Simulation summary

formula; symmetry; theory; result
Sn3HgCs2S8; P212121; r2SCAN+rVV10; "average Bader charge of Cs 0.84 e; average Bader charge of Hg 0.53 e; average Bader charge of Sn 1.57 e; average Bader charge of S -0.86 e"
PbRb6Br8; R-3; r2SCAN+rVV10; "average Bader charge of Rb 0.84 e; average Bader charge of Pb 1.17 e; average Bader charge of Br -0.78 e"
AgLiKPS4; I-4; r²SCAN; "average Bader charge of K 0.83 e; average Bader charge of Li 0.90 e; average Bader charge of Ag 0.44 e; average Bader charge of P 1.56 e; average Bader charge of S -0.93 e"
Rh3La4Ge; Pmm2; r²SCAN; "average Bader charge of La 1.28 e; average Bader charge of Rh -1.31 e; average Bader charge of Ge -1.18 e"
PdCrF6; P-1; r2SCAN+U; "average Bader charge of Pd 1.66 e; average Bader charge of Cr 2.11 e; average Bader charge of F -0.63 e"
OsCdAc2O8; P-1; r²SCAN; "average Bader charge of Cd 1.22 e; average Bader charge of Ac 2.35 e; average Bader charge of Os 2.91 e; average Bader charge of O -1.10 e"
Pd3YP2; C2/m; r²SCAN; "average Bader charge of Y 1.83 e; average Bader charge of Pd -0.25 e; average Bader charge of P -0.54 e"
Y8Pd2Zn; C2/m; r²SCAN; "average Bader charge of Y 1.06 e; average Bader charge of Pd -2.94 e; average Bader charge of Zn -2.63 e"
C6H12Cl2CuN4O4; P21/c; r2SCAN+rVV10; "average Bader charge of Cu 1.27 e; average Bader charge of C 1.01 e; average Bader charge of O -1.22 e; average Bader charge of N -1.33 e; average Bader charge of H 0.37 e; average Bader charge of Cl -0.76 e"
AlAgCuMg; F-43m; r²SCAN; "average Bader charge of Mg 1.60 e; average Bader charge of Cu -0.98 e; average Bader charge of Ag -1.46 e; average Bader charge of Al 0.83 e"
Ga5Nb2; P4/mbm; r²SCAN; "average Bader charge of Nb 0.73 e; average Bader charge of Ga -0.29 e"
half-Heusler ZrFeTe; -; r²SCAN; "average Bader charge of Fe -0.65 e; average Bader charge of Zr 1.39 e; average Bader charge of Te -0.75 e"
Cs3YTa2O8; P-3m1; r²SCAN; "average Bader charge of Cs 0.86 e; average Bader charge of Y 2.32 e; average Bader charge of Ta 2.75 e; average Bader charge of O -1.30 e"
Ag2Zn5; R-3m; r²SCAN; "average Bader charge of Ag -0.26 e; average Bader charge of Zn 0.10 e"
KBiP2S7; P21/c; r2SCAN+rVV10; "average Bader charge of K 0.85 e; average Bader charge of Bi 1.48 e; average Bader charge of P 1.60 e; average Bader charge of S -0.79 e"
Al6Cu3Ni; P3m1; r²SCAN; "average Bader charge of Ni -2.99 e; average Bader charge of Cu -2.14 e; average Bader charge of Al 1.57 e"
Au6InGa2; C2/c; r²SCAN; "average Bader charge of Au -0.38 e; average Bader charge of In 0.83 e; average Bader charge of Ga 0.74 e"
MgInB2O6; R-3; r²SCAN; "average Bader charge of Mg 1.78 e; average Bader charge of In 2.06 e; average Bader charge of B 2.42 e; average Bader charge of O -1.45 e"
C2H7NO2S; P21/c; r2SCAN+rVV10; "average Bader charge of C 0.05 e; average Bader charge of H 0.14 e; average Bader charge of O -1.40 e; average Bader charge of N -1.42 e; average Bader charge of S 3.15 e"
PtPdBaSb2; I4/mmm; r2SCAN+rVV10; "average Bader charge of Ba 1.31 e; average Bader charge of Pd -0.46 e; average Bader charge of Pt -1.12 e; average Bader charge of Sb 0.13 e"
InPd4Sc5; P4/mmm; r²SCAN; "average Bader charge of Sc 1.56 e; average Bader charge of Pd -1.64 e; average Bader charge of In -1.22 e"
In5Pt3Ca2; Cmc21; r²SCAN; "average Bader charge of Ca 1.40 e; average Bader charge of Pt -1.51 e; average Bader charge of In 0.34 e"
TaGaBa2O6; R-3m; r²SCAN; "average Bader charge of Ba 1.61 e; average Bader charge of Ga 1.96 e; average Bader charge of Ta 2.96 e; average Bader charge of O -1.36 e"
Mo2Ho2C3; C2/m; r²SCAN; "average Bader charge of Ho 1.64 e; average Bader charge of Mo 0.91 e; average Bader charge of C -1.70 e"